DFT (r2SCAN) gives AgDySe2 (I4_1md) (remark: 4f levels left out) an energy above hull (E_hull) of 37 meV/atom and a mass per unit volume of 7.23 g/cm3. In the lab, it shows a density of 7.29 g/cm³ (tetragonal, AgYbS2 type, X-ray).